DFT results

PET-MAD-S 1.6 (machine-learned potential) predicts that barium copper tin antimonide (BaCuSnSb) [Cmcm] has a Voigt–Reuss–Hill shear modulus of 23.56 GPa, an isotropic Young's modulus in the Voigt–Reuss–Hill (VRH) scheme of 61.27 GPa, a Poisson's ratio (Voigt–Reuss–Hill average) of 0.300, a longitudinal sound speed in the polycrystalline material of 3.516 km/s, a v_t (polycrystal) of 1.878 km/s and a Debye temperature (elastic) of 207.1 K.
HSE gives Al4 Au2 Ca2 Pd1 Pt1 [Amm2] an electronic density of states near the Fermi level (within about 0.4 eV) of 0.407 states/eV per atom, a Voigt–Reuss–Hill shear modulus of 19.70 GPa, an isotropic Young's modulus in the Voigt–Reuss–Hill (VRH) scheme of 54.87 GPa, an ω_max(Γ) of the simulation cell of 353.1 cm^-1, a Poisson's ratio (Voigt–Reuss–Hill average) of 0.393 and a longitudinal sound speed in the polycrystalline material of 3.875 km/s.
MS-PBEl gives N2 Nb2 Ta1 V1 Zr2 [I4mm] an electronic density of states near the Fermi level (within about 0.4 eV) of 0.744 states/eV per atom.
BLYP predicts that the (100) surface of Sr2Zr2Sb2OF2 [I4/mmm] (4.3 Å film) (remark: doubtful: it includes the strain energy of another functional's geometry) has an E_surf of 0.69 J m-2.
OFR2 gives neutral La on the Sr site in strontium lanthanum silicide (SrLaSi3) [Cmcm] (30-atom cell, μ_i = μ_i(pure element)) (remark: doubtful: it includes the strain energy of another functional's geometry) a defect formation energy of -0.50 eV.
AM05 gives C6 Hf1 Si2 Ti3 [P3m1] a computed largest gap near E_F of 0.800 eV and a computed energy separation between the highest filled and lowest empty states of 0.800 eV.
r2SCAN+D3(BJ) predicts that a neutral Sn vacancy in cesium tin mercury bromide (Cs2SnHgBr6) [Fm-3m] (40-atom cell, μ_i = μ_i(pure element)) (remark: doubtful) has a defect formation energy of 1.04 eV.
r2SCAN+rVV10 predicts that strontium iron gold oxide (Sr2FeAuO6) [R-3] (remark: not the ground state) has a maximum spin magnetic moment on a single atom of 3.813 μB.
r²SCAN predicts that Pb4 Se1 Sn1 Te4 [R-3m] has a cell parameter a of 4.547 Å, a cell length c of 55.68 Å, a theoretical density of 7.681 g/cm^3, an average nearest-neighbor distance ⟨d_NN⟩ of 3.193 Å and a minimum nearest-neighbour distance of 3.120 Å.
rVV10 gives a two-dimensional crystal of lead manganese bromide (PbMn2Br6) [C2/m] (2-layer-thick film) an EA of 4.54 eV.
TM predicts that the (110) surface of SnSeTe [C2/m] (15.1 Å film) (remark: doubtful: it includes the strain energy of another functional's geometry) has an E_surf of 0.37 J m-2.
r2SCAN+SOC predicts that the (10-10) surface of Rb2NaP [P63/mmc] (4.6 Å film) has an EA of 1.42 eV.
r2SCAN+rVV10 gives a Ni dopant on a Cu site in Cu1 F2 O3 W1 [P2_1/m] (1 in every 4 substituted) an energy of substitution of -0.83 eV.
r²SCAN predicts that a neutral Al vacancy (4-fold site) in Ba2In5Al3 intermetallic [P-4m2] (30-atom cell, μ_i = μ_i(pure element)) has a defect formation energy of 0.71 eV.
r2SCAN+D3(BJ) gives Bi substituting for Se (next to 3 Zr) in ZrPtSe2Te2 [P3m1] (1 in 8) a cell parameter a of 3.886 Å, a cell length c of 11.76 Å, an average bond length at the dopant site (3 nearest neighbors) of 2.968 Å and an atomic volume change ΔΩ/Ω_0 of -0.373 %.
As measured, ReO3 (Pm-3m) has a work function of 6.75 eV (film, polycrystalline). r²SCAN predicts that the (10-10) facet of rhenium oxide (ReO3) [P6/mmm] (15.4 Å slab) has a vacuum work function of 6.72 eV.
TASK gives Al2 As1 In2 P1 Sb2 [Cmm2] an average electron effective mass of 0.17 m_0.
GGA-PBEsol gives cubic SmH2(110) (9.6 Å slab) an E_surf of 0.87 J m-2.
As measured, CoIn2 (CuMg2 type, Fddd) has a density of 8.68 g/cm³. GGA-PBEsol predicts that CoIn2 intermetallic [I4/mcm] has a cell parameter a of 6.222 Å, a cell length c of 5.663 Å, a theoretical density of 8.744 g/cm^3, an average nearest-neighbor distance ⟨d_NN⟩ of 2.648 Å and a mean bond length at the Co site for 10-fold coordination of 2.685 Å.
TM predicts that a two-dimensional crystal of Ga2 Mg2 S2 Se3 [P-3m1] (1-layer) (remark: doubtful: it includes the strain energy of another functional's geometry) has a ΔH_f of -1.00 eV atom⁻¹.
GGA-PBEsol gives a Mo dopant on a Nb site (site 5 of 5) in As1 Nb2 P1 [C2] (1 in every 16 substituted) (remark: doubtful) a computed energy separation between the highest filled and lowest empty states of 0.000 eV.
vdW-DF-cx predicts that a neutral Cu interstitial in Co2AgCu2Al5 [Cm] (30-atom cell, from the pure elements) (remark: doubtful: it includes the strain energy of another functional's geometry) has a defect formation energy of 0.02 eV.
r²SCAN gives the (11-20) facet of BaZnAl2 intermetallic [R-3m] (8.6 Å slab) an average nearest-neighbor distance ⟨d_NN⟩ of 2.823 Å, a slab thickness between the outermost nuclei of 7.029 Å and a minimum nearest-neighbour distance of 2.544 Å.
r²SCAN gives As2 Bi3 La6 Sb1 [C2] (remark: doubtful: it includes the strain energy of another functional's geometry) an excess enthalpy over a mechanical mixture of C2/m La6SbBi5 and C2/m La6SbAs5 of 25.39 meV per atom.